rev-vdW-DF2 predicts that PbCuO2 [P4/nmm] (-0.8% biaxial strain in the (001) plane) has a mean density of states in a window of roughly ±0.2 eV centred on EF of 0.255 states/eV per atom, a strain energy of 1.655 meV/atom and a ⟨σ∥⟩ (tension positive) of -1.933 GPa.
EAM (force field) predicts that W7Mo [C2/m] (+1.6% uniaxial strain along [010], other dimensions held) has a strain energy of 6.220 meV/atom and a tension-positive uniaxial stress of 7.749 GPa.